First-principles data

crystal & case & theory & remark & base-10 logarithm of the dilute-gas permeability P in mol/(m s Pa) at 25 °C, median across 5 cells \\
\hline
amorphous SiO2 of low density & one Xe atom & transition-state theory on rev-vdW-DF2 on r2SCAN+rVV10 geometries & not checked against measurements; the glass is a bond-switching model; may hold only below about 10^4 Pa; uncertain by an order of magnitude or more; a real film may be far more permeable; in some cells the top is approximate, as no saddle converged & -22.9 \\